Computed values

ordered Hf0.5Zr0.5O2 in P21, Li substituting for Zr, an ordered alloy by HSE06 hybrid DFT → distance between Li and its nearest neighbor O in the +2 charge state 1.91 angstrom, displacement of Li from the lattice site in charge state +2 0.64 angstrom, distance between Li and its nearest neighbor O in the +1 charge state 1.95 angstrom, displacement of Li from the lattice site in charge state +1 0.47 angstrom, distance between Li and its nearest neighbor O in the -1 charge state 1.94 angstrom, displacement of Li from the lattice site in charge state -1 0.33 angstrom